Within r2SCAN, MgNi3Si2 [P6/mmm] is found to have a density of states at the Fermi energy of 0.55 per eV per atom.
Within r2SCAN, RuRhAlSi [F-43m] is found to have a mean net atomic charge of Ru from Bader analysis of -1.41 e, a mean net atomic charge of Rh from Bader analysis of -1.42 e, a mean net atomic charge of Al from Bader analysis of 2.19 e and a mean net atomic charge of Si from Bader analysis of 0.64 e.